Computed values

compound & case & functional & remark & highest Γ-point phonon frequency [cm-1] \\
\hline
molybdenum ditelluride & freestanding sheet, -1.2% biaxial strain in its plane & LDA & without LO-TO splitting & 301 \\